DFT results

DFT (PBE) run on FePdSi2 in P21, (001) surface, 18.7 Å film (remark: doubtful) finished: calculated energy band gap = 0.0 eV
DFT (r2SCAN) run on Cd2Zn8Te5SSe4 in Pm finished: calculated energy band gap = 1.1 eV
DFT (PBEsol) run on orthorhombic ZrSnS4 in Imma finished: calculated energy band gap = 0.3 eV
LAK run on (11-20) trigonal ordered HgS0.5Se0.5 surface in P3m1, 8.5 Å film finished: calculated energy band gap = 1.2 eV
revPBE run on trigonal PtSSe in P-3m1, 2D form, 3 layers finished: calculated energy band gap = 0.2 eV
GLLB-SC run on (001) rutile hafnium oxide surface, 8.1 Å film finished: calculated energy band gap = 6.3 eV; vs lab value: HfO2 (phase not stated): band gap = 6.0 eV (gate dielectric)
hybrid DFT (HSE06) run on rhombohedral AuCu3OS in R3m finished: calculated energy band gap = 2.5 eV
DFT (PBE) run on orthorhombic V2WGe6 in C222 finished: calculated energy band gap = 0.0 eV
DFT (PBE) run on (11-20) trigonal Cd3S2Se surface in P3m1, 4.3 Å film finished: calculated energy band gap = 2.0 eV
HSE06@PBE run on monoclinic SnSi2O6 in C2 finished: calculated energy band gap = 5.1 eV
DFT (PBE) run on NiFe in P4mm, (110) surface, 5.3 Å film finished: calculated energy band gap = 0.0 eV
HSE06@PBE run on (100) orthorhombic Ga2AlAs2Sb surface in Pmn2_1, 8.2 Å film finished: calculated energy band gap = 1.5 eV
vdW-DF-C09 run on monoclinic ZrVS2Se2 in Pm, 2D form, 2 layers finished: calculated energy band gap = 0.0 eV
hybrid DFT (HSE06) run on Si3H, sheet, with F for the outermost H finished: calculated energy band gap = 1.6 eV
HSE06@PBE run on (100) tetragonal lead bromide surface in P4_2/mnm, 7.0 Å film (remark: doubtful: the step to a band edge, which was taken from another method's bands, may not hold here) finished: calculated energy band gap = 3.8 eV; vs lab value: bulk PbBr2 (Pnma): band gap = 4.23 eV (from exciton spectrum)
PBE0@PBE run on hexagonal indium monosulfide in P6_3/mmc, 2D form, 3 layers finished: calculated energy band gap = 2.5 eV; vs lab value: bulk InS (β, orthorhombic, Pnnm): band gap = 2.07 eV (indirect)